First-principles data

| formula | space group | theory | remark | average electron effective mass [m_e] |
|---|---|---|---|---|
| monoclinic Ga2AlAsTe2S | Cm | r²SCAN | doubtful | 0.28 |